Computed values

According to HISS, a (1 0 0) slab of tetragonal Sc4CS3 (space group I4/mmm) (t_film = 12.6 Å) (remark: doubtful: it includes the strain energy of another functional's geometry) has a surface energy per unit area of 0.69 J/m².

According to r2SCAN+SOC, Ca2RuCuZn6 (space group C2/m) has a near-Fermi-level density of states (DOS, window half-width ≈ 0.4 eV) of 0.399 states/eV per atom.

According to AM05, tetragonal SnAuPd2 (space group P4/mmm) has a near-Fermi-level density of states (DOS, window half-width ≈ 0.4 eV) of 0.505 states/eV per atom.

According to BEEF-vdW, orthorhombic PdCu7Sr8 (space group Pmm2) (dopant pair: middle) has a near-Fermi-level density of states (DOS, window half-width ≈ 0.4 eV) of 0.598 states/eV per atom.

According to HSE06, a (11-20) slab of trigonal GaBNP (space group P3m1) (t_film = 4.8 Å) has a surface energy per unit area of 1.18 J/m².

According to PBEsol, trigonal Zn2Ni2Ge (space group P-3m1) has a V/N of 13.3 Å³/atom.

At the mTASK level, a (100) film of AlB2P2As (≈9-Å-thick layer with the outermost As substituted by Sb, indices in the ordered crystal's lattice basis) shows a near-Fermi-level density of states (DOS, window half-width ≈ 0.2 eV) of 0.098 states/eV per atom.

According to r2SCAN+rVV10, Fe substituting for Ir in ullmannite-type IrSbSe (space group P213) (1 in 8) has a calculated largest gap near EF of 0.715 eV and a calculated occupied-unoccupied gap of 0.715 eV.

At the BEEF-vdW level, the (11-20) surface of BaCa2Zn2Ga2 (space group R-3m) (11.4 Å film) shows a vacuum work function of 3.32 eV.

At the PBEsol level, arsenic substituting for silicon (As_Si) (site 5 of 13) in monoclinic Sn3Si13 (space group Cm) (site fraction 1/26) (remark: doubtful: it relaxed to a cell whose proportions differ from the given one's by over 8%) shows a substitution energy E_sub of 0.38 eV.

At the PBEsol level, orthorhombic La4SSe5 (space group Immm) shows a G_Hill of 21.56 GPa, a Hill Young's modulus EH of 57.24 GPa, a Poisson's ratio (Voigt–Reuss–Hill average) of 0.328, an aggregate compressional wave velocity VP of 3.951 km s⁻¹ and a transverse elastic wave velocity in the polycrystal of 2.001 km s⁻¹.

According to HSE06, a (1 1 0) slab of tetragonal Cu2PtFe (space group P4mm) (t_film = 9.5 Å) has a calculated band-gap energy of 0.00 eV.

According to r2SCAN+rVV10, Cd substituting for Sb (site 1 of 2) in hexagonal GeSb4Te7 (space group P-3m1) (1 in 16) has a substitution energy E_sub of -0.47 eV.

According to vdW-DF-C09, Sn substituting for In (7-fold site) in Au5In3 (space group Cmcm) (1 in 12) (remark: doubtful: it includes the strain energy of another functional's geometry) has a substitution energy E_sub of 0.16 eV.

According to r²SCAN, indium substituting for cadmium (In_Cd) (site 2 of 4) in trigonal Zn2Cd4S3Te3 (space group P3m1) (site fraction 1/12) has an a of 4.310 Å, a unit-cell parameter c of 21.05 Å, a ⟨d⟩ from the doped site to its 4 NNs of 2.747 Å and a ΔV/V (per-atom volumes) of 0.973 %.

According to vdW-DF2, mercury substituting for gallium (Hg_Ga) (4-fold site) in orthorhombic Ga7Ir2Sc (space group Fmmm) (site fraction 1/21) has a near-Fermi-level density of states (DOS, window half-width ≈ 0.4 eV) of 0.437 states/eV per atom.

At the HSE06 level, a (0 0 1) slab of monoclinic PtPd3Ge2 (space group C2/c) (t_film = 7.6 Å) shows a near-Fermi-level density of states (DOS, window half-width ≈ 0.2 eV) of 0.294 states/eV per atom.

At the sX-LDA level, a (1 1 0) slab of monoclinic Pb3S2Br2 (space group C2/m) (t_film = 8.0 Å) shows a calculated band-gap energy of 2.54 eV.

At the PBEsol level, the (010) surface of Ni3Cu7 (space group C2/m) (5.3 Å film) shows a surface energy per unit area of 2.16 J/m².

At the r2SCAN+rVV10 level, silicon substituting for gallium (Si_Ga) in monoclinic Ga2InScN4 (space group C2/m) (site fraction 1/8) shows a substitution energy E_sub of 0.74 eV.

According to SCAN+rVV10, iron substituting for sulfur (Fe_S) (site 4 of 8) in monoclinic AsS2 (space group P21) (site fraction 1/16) has a net spin magnetization integrated over the cell of 2 μ_B and a maximum site-projected spin moment of 2.332 μ_B.

At the r²SCAN level, the (110) surface of ZrTi3V2C6 (space group C2/m) (8.7 Å film) shows a mean distance to the closest neighbouring atom of 2.024 Å, a slab thickness between the outermost nuclei of 7.802 Å and a minimum distance between any two atoms of 1.860 Å.

At the r²SCAN level, germanium substituting for gallium (Ge_Ga) (next to 4 Sb) in trigonal Ga2AsSb (space group P3m1) (site fraction 1/16) shows an a of 4.179 Å, a unit-cell parameter c of 13.74 Å, a ⟨d⟩ from the doped site to its 4 NNs of 2.665 Å and a ΔV/V (per-atom volumes) of 0.449 %.

At the MACE-MPA-0 (machine-learned potential) level, Hg substituting for Ag (8-fold site) in Ag2CuAsO4 (space group P1) (1 in 10) shows a substitution energy E_sub of 0.12 eV.